We ran r2SCAN+rVV10 on a 6-atom Au cluster on monolayer 1T-PtSe2 (lowest flat-lying form) (remark: the flat form isn't level) and found that its shortest Au-Au distance within the cluster is 2.65 Å, its shortest distance to a surface Se atom is 2.55 Å, its net Bader charge on the cluster is -0.16 e, its net Hirshfeld spin moment on the cluster is 0.0 μB and its adhesion energy against the free cluster frozen in this shape (positive if bound) is 3.19 eV.